First-principles data

| Crystal | Symmetry | Method | Result |
|---|---|---|---|
| Ir4RuTi5 | P4/mmm, #123 | DFT-r2SCAN | mean Bader charge (Ti) 1.53 e; mean Bader charge (Ru) -1.32 e; mean Bader charge (Ir) -1.58 e |
| Ru2K3Br9 | P63/m, #176 | r2SCAN+rVV10 | mean Bader charge (K) 0.86 e; mean Bader charge (Ru) 0.86 e; mean Bader charge (Br) -0.48 e |
| Pt4NbY2Ge3 | P-4m2, #115 | DFT-r2SCAN | mean Bader charge (Y) 1.82 e; mean Bader charge (Nb) 1.31 e; mean Bader charge (Pt) -1.32 e; mean Bader charge (Ge) 0.11 e |
| PaCuS3 | Cmcm, #63 | DFT-r2SCAN | mean Bader charge (Cu) 0.58 e; mean Bader charge (Pa) 2.29 e; mean Bader charge (S) -0.96 e |